| Crystal | Space group | Theory | Remark | Energy of mixing ΔE<sub>mix</sub> (reference states: Ba<sub>2</sub>ZrTiO<sub>6</sub> and Sr<sub>2</sub>ZrTiO<sub>6</sub>, both in space group Fm-3m) [meV per atom] |
|---|---|---|---|---|
| BaSrZrTiO<sub>6</sub> | F-43m | DFT-LDA | doubtful: the cell and its end members may not have kept one structure | 5.249 |